DFT results

[rev-vdW-DF2] CHCCHCCHC* → CHCCHCCH* + C* on Rh(100) (remark: not checked against measurements): reaction energy for separately adsorbed reactants and products = -0.25 eV
[optB88-vdW//rev-vdW-DF2] CH2 adsorbate on the Si-terminated (011) surface of PtSi (axis setting b < a < c) precovered with 15.8 Si atoms per nm², supercell area of 1.58 nm² (remark: the same calculation in rev-vdW-DF2 missed its lab check on clean surfaces; an adsorbed state may be short-lived; the search may have missed a lower arrangement of the layer): adsorption energy difference from the bare surface (positive if weaker) = -0.65 eV